DFT results

crystal  symmetry  case  functional  remark  surface formation energy with respect to the bulk and H2 molecules [J/m2]
Si (110) surface  C2/m  H-terminated 10.8 Å slab  r2SCAN meta-GGA  -  0.081
ordered Sn0.25Ge0.75 (110) surface  Imm2  H-terminated 11.9 Å slab  HSE06 hybrid DFT  doubtful: it includes the strain energy of another functional's geometry  0.393
ordered Sn0.5Ge0.5 (001) surface  Pmma  H-terminated 12.3 Å slab  HSE06 hybrid DFT  doubtful: it includes the strain energy of another functional's geometry  0.808
SnGe2 (100) surface  I-4m2  H-terminated 4.2 Å slab  HSE06 hybrid DFT  doubtful: it includes the strain energy of another functional's geometry  0.327